Calculated properties

| Formula | Case | Theory | Remark | Result |
|---|---|---|---|---|
| neutral Si atom interacting with a neutral Rb atom in vacuum | collision: head-on, energy: CM frame, electronic state: lowest found | scalar-relativistic PBE0 | not checked against measurements | distance of closest approach (at 1000 eV) 0.512 Å; distance of closest approach (at 3000 eV) 0.3347 Å |
| polar orthorhombic (Pca21) Hf₀.₅Zr₀.₅O₂ with Lu on 6.25% of the cation sites and compensating vacancies on 1.56% of the O sites | stress-free, one SQS (Hf₁₅Zr₁₅Lu₂O₆₃), homogeneous switching, polar layers become spacers and spacers become polar | LDA | the same calculation in r2SCAN+rVV10 missed its lab check; real films switch at far lower fields | intrinsic coercive field from the path's steepest slope (forward) 9.9 MV/cm; intrinsic coercive field from the path's steepest slope (backward) 9.9 MV/cm |
| 4H-SiC (P63mc) with P on 2.78% of the Si sites (1.3×10²¹ cm⁻³) | periodic array of neutral dopants, site beside 4 C (quasi-cubic), at the undoped r2SCAN lattice, site symmetry 3m, no spin-orbit coupling | TASK on r2SCAN geometries | the same calculation in HSE06 missed its lab check; another form is close in energy, and other methods may prefer it | optical effective mass along c (undoped host with as many electrons in rigid bands) 0.631 m_e; optical effective mass perpendicular to c (undoped host with as many electrons in rigid bands) 0.369 m_e |
| MoBr on Mo(110) | - | r2SCAN+rVV10//rev-vdW-DF2 | the same calculation in rev-vdW-DF2 missed its lab check; some starts fell apart, so it may be short-lived | formation energy (against Mo(s), HBr(g) and H2(g)) -1.05 eV |